Calculated properties

anatase TiO2 (101) (bulk I41/amd, free-standing slab, 4 cation layers), (2×1) surface cell of 39 Å², 5 H2O adsorbed per side by PBEsol on r2SCAN+rVV10 geometries (remark: not checked against measurements; these methods wrongly put other TiO2 phases below rutile) → excess energy over bulk rutile (space group P42/mnm) and isolated H2O at 0 K -389.2 meV per cation, bulk energy difference ΔE (parent crystal minus P42/mnm rutile) -63.4 meV per cation